Calculated properties

We ran r2SCAN+rVV10 with dielectric-dependent hybrid r2SCAN band edges on tetragonal CdSnP2(110) grown on cubic AlAs(110) (remark: not checked against measurements) and found that its hole barrier from CdSnP2 into AlAs is 0.32 eV and its electron barrier from AlAs into CdSnP2 is -0.63 eV.
When P-43m Cu3TaSe4(100) on Fdd2 Sr3P4(110) is calculated with r2SCAN+rVV10 with HSE06 band edges, the hole barrier from Cu3TaSe4 into Sr3P4 is -0.90 eV and the electron barrier from Sr3P4 into Cu3TaSe4 is -0.01 eV.
When R-3m RbSmO2(10-14) on F-43m AlP(110) is calculated with r2SCAN+rVV10 with HSE06 band edges (remark: 4f levels left out), the hole barrier from RbSmO2 into AlP is -1.80 eV and the electron barrier from AlP into RbSmO2 is 0.82 eV.
We ran r2SCAN+rVV10 with HSE06 band edges on rhombohedral RbSmS2(10-14) grown on trigonal Te(10-10) (remark: 4f levels left out) and found that its hole barrier from RbSmS2 into Te is -0.99 eV and its electron barrier from Te into RbSmS2 is 1.69 eV.
We ran r2SCAN+rVV10 with HSE06 band edges on tetragonal BaTiO3(100) grown on cubic TiPtGe(110) and found that its hole barrier from BaTiO3 into TiPtGe is -2.95 eV and its electron barrier from TiPtGe into BaTiO3 is -1.17 eV.
We ran r2SCAN+rVV10 with HSE06 band edges on R-3c Ba3W2O9(01-12) on P42/nmc ZrO2(100) and found that its hole barrier from Ba3W2O9 into ZrO2 is -0.49 eV and its electron barrier from ZrO2 into Ba3W2O9 is -1.25 eV.
When rock-salt CdO(100) grown on hexagonal MoS2(0001) is calculated with r2SCAN+rVV10 with HSE06 band edges, the hole barrier from CdO into MoS2 is 0.02 eV and the electron barrier from MoS2 into CdO is -0.55 eV.
We ran r2SCAN+rVV10 with HSE06 band edges on orthorhombic AlGaN2(010) [wurtzite (10-10)] grown on rhombohedral AgInO2(01-12) and found that its hole barrier from AlGaN2 into AgInO2 is -0.69 eV and its electron barrier from AgInO2 into AlGaN2 is 2.08 eV.